DFT results

Crystal, Symmetry, System, Theory, Remark, Result
Sr3Be3Sb2AsH3, R3, -, r²SCAN, -, mean electronic relative permittivity 8.303; long-wavelength refractive index (mean over directions) 2.881
TaW2Mo, Immm, at 16 GPa, HISS, without LO-TO splitting, highest zone-center phonon 292 cm-1